Computed values

formula  space group  system  theory  result
tantalum aluminum carbide Ta2AlC  No. 194  diffusion of interstitial copper  r2SCAN meta-GGA  local magnetic moment on Cu in the transition state 0.0 μ_B; relaxation volume at the saddle point 9.4 Å3; nearest copper-aluminum distance at the transition state 2.21 angstrom; nearest copper-tantalum distance at the transition state 2.54 angstrom
niobium diboride (NbB2)  No. 191  diffusion of interstitial copper  r2SCAN meta-GGA  magnetic moment of Cu in the lowest-energy state 0.0 μ_B; relaxation volume in the lowest-energy state 17.7 Å3; d_min(Cu-B) in the lowest-energy configuration 1.95 angstrom